amorphous In-Ga oxide (In:Ga = 3:1), O atom (of a hydroxyl; neighbours In at 2.18 Å (which has 5 O), In at 2.25 Å (5 O), In at 2.29 Å (6 O); H at 1.007 Å; 1.01 Å from the defect) at interstitial H (charge +1; as a hydroxyl; nearest metals In at 2.5 Å, In at 2.7 Å, In at 2.7 Å, Ga at 2.8 Å and Ga at 2.9 Å) / r2SCAN with a full core hole (remark: such values missed their lab check; a learned potential made the glass; includes a lasting rearrangement of the glass) / change in oxygen K-edge X-ray absorption onset energy from that of the same atom without the defect: 1.86 eV / change in oxygen K-edge X-ray absorption centroid energy from that of the same atom without the defect: 1.50 eV
InGaZnO4 in the amorphous state, O atom (neighbours Ga at 1.93 Å (which has 4 O), Zn at 1.96 Å (3 O), In at 2.13 Å (5 O), In at 2.48 Å (5 O); 2.03 Å from the defect) at an O vacancy (charge +2; the missing O was bonded to 2 In and 1 Zn; nearest metals In at 1.9 Å, In at 2.3 Å, Zn at 2.4 Å, Ga at 3.4 Å and Ga at 3.5 Å) / r2SCAN with a full core hole (remark: such values missed their lab check; a learned potential made the glass; includes a lasting rearrangement of the glass) / change in oxygen K-edge X-ray absorption onset energy from that of the same atom without the defect: 0.18 eV / change in oxygen K-edge X-ray absorption centroid energy from that of the same atom without the defect: -0.25 eV
amorphous InGaZnO_x (In/Ga/Zn molar ratio 1/3/6), O atom (neighbours Zn at 1.88 Å (which has 4 O), Zn at 1.99 Å (4 O), Zn at 2.03 Å (4 O), Zn at 2.09 Å (4 O); 3.8 Å from the defect) at an O vacancy (charge 0; the missing O was bonded to 2 Ga and 2 Zn; nearest metals Ga at 1.4 Å, Ga at 1.6 Å, Zn at 2.1 Å, Zn at 2.5 Å and Zn at 3.3 Å) / LAK with a full core hole on r2SCAN geometries (remark: such values missed their lab check; a learned potential made the glass) / change in oxygen K-edge X-ray absorption onset energy from that of the same atom without the defect: 0.01 eV / change in oxygen K-edge X-ray absorption centroid energy from that of the same atom without the defect: 0.14 eV
Ga2O3 in the amorphous state, O atom (neighbours Ga at 1.84 Å (which has 4 O), Ga at 1.90 Å (5 O), Ga at 1.91 Å (3 O); 3.06 Å from the defect) at an O vacancy (charge 0; the missing O was bonded to 3 Ga; nearest metals Ga at 1.5 Å, Ga at 1.7 Å, Ga at 2.2 Å, Ga at 3.3 Å and Ga at 3.5 Å) / r2SCAN with half a core hole (remark: such values missed their lab check; a learned potential made the glass) / change in oxygen K-edge X-ray absorption onset energy from that of the same atom without the defect: -0.62 eV / change in oxygen K-edge X-ray absorption centroid energy from that of the same atom without the defect: 0.00 eV
amorphous InGaZnO_x (In/Ga/Zn molar ratio 4/2/3), O atom (of a hydroxyl; neighbours Zn at 1.89 Å (which has 4 O), Zn at 1.93 Å (4 O); H at 0.977 Å; 0.98 Å from the defect) at interstitial H (charge +1; as a hydroxyl; nearest metals Zn at 2.4 Å, Zn at 2.5 Å, Zn at 2.6 Å, In at 2.8 Å and In at 3.6 Å) / LAK with a full core hole on r2SCAN geometries (remark: such values missed their lab check; a learned potential made the glass; includes a lasting rearrangement of the glass) / change in oxygen K-edge X-ray absorption onset energy from that of the same atom without the defect: 2.09 eV / change in oxygen K-edge X-ray absorption centroid energy from that of the same atom without the defect: 1.03 eV
amorphous In-Ga-Zn oxide (In:Ga:Zn = 1:3:2), O atom (neighbours Ga at 1.87 Å (which has 5 O), Ga at 1.90 Å (4 O), Zn at 1.98 Å (4 O); 3.96 Å from the defect) at an O vacancy (charge +2; the missing O was bonded to 1 In, 1 Ga and 1 Zn; nearest metals In at 2.2 Å, Ga at 2.5 Å, Zn at 2.7 Å, Zn at 3.0 Å and Ga at 3.8 Å) / r2SCAN with half a core hole (remark: such values missed their lab check; a learned potential made the glass; includes a lasting rearrangement of the glass) / change in oxygen K-edge X-ray absorption onset energy from that of the same atom without the defect: 0.22 eV / change in oxygen K-edge X-ray absorption centroid energy from that of the same atom without the defect: -0.05 eV
amorphous In-Ga-Zn oxide (In:Ga:Zn = 4:1:1), O atom (of a hydroxyl; neighbours Ga at 2.00 Å (which has 6 O), In at 2.18 Å (6 O), In at 2.51 Å (6 O); H at 0.993 Å; 0.99 Å from the defect) at interstitial H (charge +1; as a hydroxyl; nearest metals Ga at 2.4 Å, In at 2.6 Å, In at 2.6 Å, In at 2.9 Å and Ga at 3.2 Å) / LAK with a full core hole on r2SCAN geometries (remark: such values missed their lab check; a learned potential made the glass) / change in oxygen K-edge X-ray absorption onset energy from that of the same atom without the defect: 2.27 eV / change in oxygen K-edge X-ray absorption centroid energy from that of the same atom without the defect: 1.35 eV
amorphous In-Ga-Zn oxide (In:Ga:Zn = 1:1:2), O atom (neighbours Ga at 1.85 Å (which has 4 O), Zn at 1.96 Å (4 O), Zn at 2.06 Å (4 O), In at 2.27 Å (6 O); 2.86 Å from the defect) at an O vacancy (charge +2; the missing O was bonded to 1 In, 1 Ga and 2 Zn; nearest metals Zn at 2.4 Å, In at 2.4 Å, Zn at 2.6 Å, Ga at 2.8 Å and Ga at 3.6 Å) / r2SCAN with half a core hole (remark: such values missed their lab check; a learned potential made the glass; includes a lasting rearrangement of the glass) / change in oxygen K-edge X-ray absorption onset energy from that of the same atom without the defect: -0.29 eV / change in oxygen K-edge X-ray absorption centroid energy from that of the same atom without the defect: 0.20 eV
amorphous InGaZnO_x (In/Ga/Zn molar ratio 1/2/1), O atom (neighbours Ga at 1.85 Å (which has 4 O), Ga at 1.85 Å (4 O), Ga at 2.04 Å (6 O); 2.68 Å from the defect) at an O vacancy (charge +2; the missing O was bonded to 2 In and 1 Ga; nearest metals In at 2.4 Å, Ga at 2.6 Å, Ga at 2.8 Å, In at 3.0 Å and Ga at 3.2 Å) / LAK with a full core hole on r2SCAN geometries (remark: such values missed their lab check; a learned potential made the glass) / change in oxygen K-edge X-ray absorption onset energy from that of the same atom without the defect: 0.21 eV / change in oxygen K-edge X-ray absorption centroid energy from that of the same atom without the defect: -0.15 eV
In2O3 in the amorphous state, O atom (of a hydroxyl; neighbours In at 2.18 Å (which has 6 O), In at 2.23 Å (5 O), In at 2.36 Å (6 O); H at 0.984 Å; 0.98 Å from the defect) at interstitial H (charge +1; as a hydroxyl; nearest metals In at 2.5 Å, In at 2.6 Å, In at 2.9 Å, In at 3.1 Å and In at 3.3 Å) / r2SCAN with half a core hole (remark: such values missed their lab check; a learned potential made the glass; the structure isn't a minimum in HSE06) / change in oxygen K-edge X-ray absorption onset energy from that of the same atom without the defect: 2.14 eV / change in oxygen K-edge X-ray absorption centroid energy from that of the same atom without the defect: 1.24 eV
amorphous InGaZnO_x (In/Ga/Zn molar ratio 10/1/1), O atom (neighbours Zn at 1.99 Å (which has 4 O), In at 2.17 Å (5 O), In at 2.28 Å (6 O), In at 2.38 Å (6 O); 2.6 Å from the defect) at an O vacancy (charge +2; the missing O was bonded to 3 In; nearest metals In at 2.4 Å, In at 2.6 Å, In at 2.9 Å, In at 2.9 Å and Zn at 3.2 Å) / r2SCAN with a full core hole (remark: such values missed their lab check; a learned potential made the glass) / change in oxygen K-edge X-ray absorption onset energy from that of the same atom without the defect: -0.13 eV / change in oxygen K-edge X-ray absorption centroid energy from that of the same atom without the defect: -0.45 eV
amorphous In-Ga-Zn oxide (In:Ga:Zn = 3:1:1), O atom (of a hydroxyl; neighbours In at 2.24 Å (which has 5 O), In at 2.33 Å (6 O), In at 2.37 Å (6 O), Zn at 2.49 Å (5 O); H at 0.972 Å; 0.97 Å from the defect) at interstitial H (charge +1; as a hydroxyl; nearest metals Zn at 2.5 Å, In at 2.7 Å, Zn at 2.7 Å, In at 2.8 Å and Zn at 2.8 Å) / LAK with a full core hole on r2SCAN geometries (remark: such values missed their lab check; a learned potential made the glass) / change in oxygen K-edge X-ray absorption onset energy from that of the same atom without the defect: 2.23 eV / change in oxygen K-edge X-ray absorption centroid energy from that of the same atom without the defect: 1.18 eV
amorphous InZnO_x (In/Zn = 1/3), O atom (neighbours Zn at 2.05 Å (which has 4 O), Zn at 2.05 Å (4 O), Zn at 2.13 Å (3 O), In at 2.16 Å (5 O); 1.91 Å from the defect) at an O vacancy (charge 0; the missing O was bonded to 1 In and 3 Zn; nearest metals Zn at 1.4 Å, Zn at 1.8 Å, In at 2.0 Å, Zn at 2.5 Å and Zn at 3.1 Å) / r2SCAN with half a core hole (remark: such values missed their lab check; a learned potential made the glass; the structure isn't a minimum in HSE06) / change in oxygen K-edge X-ray absorption onset energy from that of the same atom without the defect: -1.02 eV / change in oxygen K-edge X-ray absorption centroid energy from that of the same atom without the defect: -0.29 eV
amorphous InGaZnO_x (In/Ga/Zn molar ratio 5/1/6), O atom (neighbours In at 2.12 Å (which has 4 O), In at 2.19 Å (5 O), In at 2.26 Å (4 O), In at 2.46 Å (5 O); 2.33 Å from the defect) at an O vacancy (charge 0; the missing O was bonded to 4 In; nearest metals In at 1.5 Å, In at 2.1 Å, In at 2.2 Å, In at 2.6 Å and Zn at 3.7 Å) / r2SCAN with a full core hole (remark: such values missed their lab check; a learned potential made the glass) / change in oxygen K-edge X-ray absorption onset energy from that of the same atom without the defect: -0.25 eV / change in oxygen K-edge X-ray absorption centroid energy from that of the same atom without the defect: -0.03 eV
amorphous InGaZnO_x (In/Ga/Zn molar ratio 3/1/2), O atom (of a hydroxyl; neighbours Zn at 2.01 Å (which has 6 O), In at 2.18 Å (5 O), In at 2.36 Å (6 O); H at 0.967 Å; 0.97 Å from the defect) at interstitial H (charge +1; as a hydroxyl; nearest metals Zn at 2.4 Å, In at 2.5 Å, Ga at 2.6 Å, Ga at 2.9 Å and In at 2.9 Å) / r2SCAN with a full core hole (remark: such values missed their lab check; a learned potential made the glass; includes a lasting rearrangement of the glass) / change in oxygen K-edge X-ray absorption onset energy from that of the same atom without the defect: 1.69 eV / change in oxygen K-edge X-ray absorption centroid energy from that of the same atom without the defect: 0.71 eV
amorphous InZnO_x (In/Zn = 1/1), O atom (neighbours Zn at 1.93 Å (which has 4 O), Zn at 1.96 Å (2 O), Zn at 1.97 Å (5 O), In at 2.12 Å (5 O); 3.06 Å from the defect) at an O vacancy (charge 0; the missing O was bonded to 1 In and 3 Zn; nearest metals Zn at 1.4 Å, Zn at 1.8 Å, Zn at 1.9 Å, In at 2.3 Å and Zn at 3.0 Å) / r2SCAN with half a core hole (remark: such values missed their lab check; a learned potential made the glass) / change in oxygen K-edge X-ray absorption onset energy from that of the same atom without the defect: -0.29 eV / change in oxygen K-edge X-ray absorption centroid energy from that of the same atom without the defect: -0.04 eV
amorphous InGaZnO_x (In/Ga/Zn molar ratio 1/1/4), O atom (neighbours Ga at 1.90 Å (which has 4 O), Zn at 1.94 Å (4 O), Zn at 1.98 Å (3 O), Zn at 2.06 Å (4 O); 3.45 Å from the defect) at an O vacancy (charge 0; the missing O was bonded to 4 Zn; nearest metals Zn at 1.5 Å, Zn at 1.8 Å, Zn at 1.9 Å, Zn at 2.8 Å and Zn at 3.3 Å) / LAK with a full core hole on r2SCAN geometries (remark: such values missed their lab check; a learned potential made the glass) / change in oxygen K-edge X-ray absorption onset energy from that of the same atom without the defect: 0.29 eV / change in oxygen K-edge X-ray absorption centroid energy from that of the same atom without the defect: 0.02 eV
amorphous InGaZnO_x (In/Ga/Zn molar ratio 2/1/1), O atom (neighbours Ga at 2.01 Å (which has 5 O), In at 2.03 Å (4 O), In at 2.27 Å (5 O), In at 2.27 Å (5 O); 2.59 Å from the defect) at an O vacancy (charge 0; the missing O was bonded to 4 In; nearest metals In at 1.7 Å, In at 1.9 Å, In at 2.4 Å, In at 2.7 Å and In at 3.6 Å) / r2SCAN with a full core hole (remark: such values missed their lab check; a learned potential made the glass) / change in oxygen K-edge X-ray absorption onset energy from that of the same atom without the defect: -0.40 eV / change in oxygen K-edge X-ray absorption centroid energy from that of the same atom without the defect: -0.22 eV
amorphous In-Ga oxide (In:Ga = 1:1), O atom (neighbours Ga at 1.90 Å (which has 4 O), Ga at 1.96 Å (4 O), In at 2.27 Å (5 O), In at 2.32 Å (5 O); 2.5 Å from the defect) at an O vacancy (charge +2; the missing O was bonded to 1 In and 2 Ga; nearest metals In at 2.1 Å, Ga at 2.2 Å, Ga at 2.3 Å, Ga at 2.7 Å and Ga at 3.2 Å) / r2SCAN with a full core hole (remark: such values missed their lab check; a learned potential made the glass; includes a lasting rearrangement of the glass) / change in oxygen K-edge X-ray absorption onset energy from that of the same atom without the defect: 0.16 eV / change in oxygen K-edge X-ray absorption centroid energy from that of the same atom without the defect: -0.56 eV
amorphous In-Ga-Zn oxide (In:Ga:Zn = 2:1:2), O atom (neighbours Ga at 1.97 Å (which has 3 O), Zn at 2.01 Å (4 O), In at 2.15 Å (4 O), In at 2.32 Å (6 O); 2.5 Å from the defect) at an O vacancy (charge 0; the missing O was bonded to 1 In, 1 Ga and 1 Zn; nearest metals Ga at 1.5 Å, Zn at 1.6 Å, In at 2.2 Å, Zn at 3.3 Å and Zn at 3.4 Å) / r2SCAN with half a core hole (remark: such values missed their lab check; a learned potential made the glass) / change in oxygen K-edge X-ray absorption onset energy from that of the same atom without the defect: -1.46 eV / change in oxygen K-edge X-ray absorption centroid energy from that of the same atom without the defect: -0.32 eV